DFT results

## RbRhS<sub>2</sub> (rubidium rhodium sulfide) [R3m]
GGA-PBEsol results
remark: without LO-TO splitting
highest optical phonon frequency at Γ: 325 cm^-1

## Mg<sub>2</sub>SeTe [R-3m], +0.5% uniaxial strain along [1-100]
DD-RSH-CAM results
computed band gap: 1.19 eV